First-principles data

Task: estimate the r2SCAN meta-GGA result for Al3Th (P63/mmc, #194).
Answer: calculated energy band gap 0.00 eV
When Al3Th (P63/mmc) is measured, the band gap is 0 eV (a metal, no gap).

Q: What does r2SCAN meta-GGA give for CoTiLiGe (F-43m, #216)?
A: The calculated energy band gap is 1.41 eV.

Task: estimate the HSE06 hybrid DFT result for VScO3 (Ibca, #73).
Answer: calculated energy band gap 2.52 eV

Task: estimate the r2SCAN meta-GGA result for Ti2CuGa (P4/mmm).
Answer: calculated energy band gap 0.00 eV

Task: estimate the DD-r2SCANH result for DyNaS2 (R-3m, #166) (remark: 4f levels left out).
Answer: calculated energy band gap 3.83 eV

Q: What does r2SCANh give for Ta12GaBi3O36 (Cm, #8)?
A: The calculated energy band gap is 4.38 eV.

Q: What does HSE06 hybrid DFT give for Pt3CaBa2O6 (Fmmm, #69)?
A: The calculated energy band gap is 2.30 eV.

Q: What does r2SCAN meta-GGA give for Na2Se2O7 (P-1, #2)?
A: The calculated energy band gap is 3.80 eV.

Q: What does r2SCANh give for Hf7CrSr8N16 (C2/m, #12)?
A: The calculated energy band gap is 0.00 eV.

Task: estimate the HSE06 hybrid DFT result for GaCd2CuS4 (Cm, #8).
Answer: calculated energy band gap 1.27 eV

Q: What does r2SCAN+rVV10 give for ScSb3Te6 (P21/m, #11)?
A: The calculated energy band gap is 0.31 eV.

Q: What does HSE06 hybrid DFT give for CdBa2O3 (Immm, #71)?
A: The calculated energy band gap is 1.82 eV.